Simulation summary

[PBE0-D3(BJ)//ωB97X-D3(BJ)] gas-phase dissociation SnCl2(NHMe2) → SnCl2 + HNMe2 (remark: not checked against measurements): D_0 = 1.16 eV
[r2SCAN-D4//ωB97X-D3(BJ)] gas-phase dissociation EtCOMe → CH3CH2C(O)CH2 + H, parent molecule: 2-butanone (remark: not checked against measurements): D_0 = 3.86 eV
[ωB97M-V//ωB97X-D3(BJ)] F atom loss from gas-phase CH2=CF to form CH2C, parent molecule: 1-fluorovinyl radical (remark: not checked against measurements): D_0 = 3.80 eV
[B2GP-PLYP-D3(BJ)//ωB97X-D3(BJ)] gas-phase dissociation GaF3(PMe3) → GaF3 + PMe3 (remark: not checked against measurements): D_0 = 1.76 eV
[PBE0-D3(BJ)//ωB97X-D3(BJ)] gas-phase dissociation (CH2SiCl2)2 → C2H4Cl3Si2 (SMILES Cl[Si]1C[Si](Cl)(Cl)C1) + Cl, parent molecule: 1,1,3,3-tetrachloro-1,3-disilacyclobutane (remark: not checked against measurements): D_0 = 4.66 eV
[ωB97M-V//ωB97X-D3(BJ)] gas-phase dissociation GaMe(PH3) → Ga(PH3) + CH3 (remark: not checked against measurements): D_0 = 2.63 eV
[PBE0-D3(BJ)//ωB97X-D3(BJ)] gas-phase dissociation HNsBu2 → NsBu2 + H, parent molecule: di-sec-butylamine (remark: not checked against measurements): D_0 = 3.76 eV
[B2GP-PLYP-D3(BJ)//ωB97X-D3(BJ)] SnH + Br channel of gas-phase SnHBr dissociation (remark: not checked against measurements): D_0 = 3.33 eV
[PBE0-D3(BJ)//ωB97X-D3(BJ)] gas-phase dissociation HiPr-amd → iPr-amd + H, parent molecule: N,N'-diisopropylacetamidine (remark: not checked against measurements): D_0 = 3.94 eV
[PBE0-D3(BJ)//ωB97X-D3(BJ)] the gas-phase dissociation AsF4 → AsF3 + F (remark: not checked against measurements): D_0 = 1.50 eV
[CCSD(T)//ωB97X-D3(BJ)] gas-phase dissociation ZnMe(NSi2H6) → Zn(NSi2H6) + CH3 (remark: not checked against measurements): D_0 = 3.33 eV
[ωB97M-V//ωB97X-D3(BJ)] cleavage of the SiH2–NH2 bond in gas-phase SiH2(NH2) (remark: not checked against measurements): D_0 = 3.35 eV